Calculated properties

Compound; System; Method; Remark; Core-level C 1s binding-energy shift (relative to C bonded to 3 H and Al in gaseous AlHMe2) [eV]; Initial-state part of the C 1s shift (relative to C bonded to 3 H and Al in gaseous AlHMe2) [eV]; Final-state (screening) part of the C 1s shift (relative to C bonded to 3 H and Al in gaseous AlHMe2) [eV]
F-terminated m-HfO2(-111) (18.3 F nm⁻²); "C atom (in CH3Al; bonded to 3 H and Al) of reacted AlHMe2 (split into CH3Al (on F) and CH4 (with no bond to the surface)), surface concentration Γ = 0.76 nm⁻²"; r²SCAN ΔSCF on r²SCAN+rVV10 geometries; "not checked against measurements; the surface is metastable, as it has a lower form; other products may be lower"; 1.11; 1.82; -0.71